| formula | symmetry | case | method | remark | result |
|---|---|---|---|---|---|
| BaAu₅Zn | I4̄m2, No. 119 | - | DFT-HSE06 | - | computed band gap 0.00 eV |
| Cs₂AgCuTe₂ | P6̄m2, No. 187 | - | SevenNet-0 (machine-learned potential) | - | formation energy -0.65 eV/atom |
| Li2InNiF8 | Cmmm | at 6 GPa | DFT-HSE06 | - | lattice constant a 6.354 Å; lattice constant b 6.345 Å; lattice constant c 6.203 Å; density 4.507 g/cm³; mean distance to the nearest neighbour 1.886 Å; shortest distance from Ni to its first shell of neighbours 1.764 Å |
| Bi₂Ge₂O₇ | Fd3̄m, No. 227 | - | DFT-PBEsol | - | formation energy -1.52 eV/atom |
| Ba₃SrZn₃Cl₁₄ | P31m, No. 157 | - | DFT-r2SCAN | - | electron effective mass 0.46 m_e |
| Mo4IrRhCu2 | P4/mmm | -1.5% biaxial strain in the (001) plane | DFT-HSE06 | - | density of states within about 0.2 eV of the Fermi level 0.695 states/eV per atom; energy relative to the unstrained cell 8.468 meV/atom; mean in-plane stress, positive in tension -7.140 GPa |
| MoRh2Pt | Pmm2 | +1.5% uniaxial strain along [010] | DFT-r2SCAN | - | lattice constant a 2.742 Å; lattice constant b 4.439 Å; lattice constant c 4.796 Å; density 14.13 g/cm³; mean distance to the nearest neighbour 2.705 Å; shortest distance from Mo to its first shell of neighbours 2.694 Å |
| Ga₂CS | I4̄2d, No. 122 | lattice parameters set to Al₂CS values | DFT-r2SCAN | doubtful | elastic constant C11 206.8 GPa; elastic constant C12 100.3 GPa; elastic constant C13 107.7 GPa; elastic constant C33 197.5 GPa; Poisson's ratio (Hill average) 0.271; longitudinal speed of sound in a polycrystal 6.879 km/s |